DFT results

Crystal	Space group	System	Theory	Remark	Magnetic moment [μB per atom]
LaVNO	P4/mmm, No. 123	-	r2SCAN meta-GGA	-	0.0
HfCoPdIn	P-43m, No. 215	-	BEEF-vdW	doubtful	0.2
HfTiCoIn	P4mm, No. 99	+2% uniaxial deformation along [110], cell otherwise fixed	DFT (PBEsol)	-	0.1
TiNi6Zn	P-6m2	-	OFR2	-	0.1